Calculated properties

| compound | symmetry | functional | plasma frequency [eV] | rms Fermi velocity [×10⁵ m/s] | resistivity times mean free path [×10⁻¹⁶ Ω m²] | lowest plasma frequency [eV] | highest plasma frequency [eV] | resistivity times mean free path along best axis [×10⁻¹⁶ Ω m²] |
|---|---|---|---|---|---|---|---|---|
| tetragonal La₅RhTe₄ | I4/mmm, tetragonal | r2SCAN+rVV10 | 2.81 | 4.18 | 28.7 | 1.19 | 3.33 | 21.5 |